DFT results

rev-vdW-DF2//r2SCAN+rVV10 run on Si(111), with one H on each top Si atom, etch step (*Si)3SiH + OH(g) → (*Si)3Si• + H2O(g) (OH• taking H), 1.15 nm² cell (remark: r2SCAN+rVV10 missed its lab check on barriers; a lower path may exist; no saddle was found; semilocal DFT tends to lower or remove radicals' barriers) finished: max(E_later − E_earlier) over all pairs of states on the reaction pathway, desorption included = 0.15 eV